DFT results

1. C9H9ClN4O (No. 2): r²SCAN with spin–orbit coupling bandgap (r2SCAN, SOC included) 3.65 eV
2. BiYO2F2 (No. 115): r²SCAN with spin–orbit coupling bandgap (r2SCAN, SOC included) 2.09 eV
3. KCsGeBr4 (No. 107): r²SCAN with spin–orbit coupling bandgap (r2SCAN, SOC included) 1.25 eV
4. AuCuSeS3 (No. 11): r²SCAN with spin–orbit coupling bandgap (r2SCAN, SOC included) 0.48 eV
5. Ra2CsI5 (No. 71): r²SCAN with spin–orbit coupling bandgap (r2SCAN, SOC included) 3.43 eV
6. C26H34N2O4 (No. 1): r²SCAN with spin–orbit coupling bandgap (r2SCAN, SOC included) 4.70 eV
7. C21H15BrN2S (No. 2): r²SCAN with spin–orbit coupling bandgap (r2SCAN, SOC included) 2.24 eV
8. Cs4HF3 (No. 221): r²SCAN with spin–orbit coupling bandgap (r2SCAN, SOC included) 3.06 eV
9. AlCa3N3 (No. 176): r²SCAN with spin–orbit coupling bandgap (r2SCAN, SOC included) 1.17 eV
10. LuHPo (No. 187): r²SCAN with spin–orbit coupling bandgap (r2SCAN, SOC included) 1.17 eV
11. C8H7ClO3 (No. 4): r²SCAN with spin–orbit coupling bandgap (r2SCAN, SOC included) 4.14 eV
12. beta-gallium(III) oxide (No. 12): r²SCAN with spin–orbit coupling bandgap (r2SCAN, SOC included) 3.02 eV; vs measured: band gap = 4.6 eV (β)
13. C12H11N5O2S (No. 7): r²SCAN with spin–orbit coupling bandgap (r2SCAN, SOC included) 1.74 eV
14. Au3RbS2 (No. 164): r²SCAN with spin–orbit coupling bandgap (r2SCAN, SOC included) 1.71 eV
15. Al5LiSe8 (No. 111): r²SCAN with spin–orbit coupling bandgap (r2SCAN, SOC included) 2.28 eV
16. C14H42CdN4O16 (No. 5): r²SCAN with spin–orbit coupling bandgap (r2SCAN, SOC included) 5.09 eV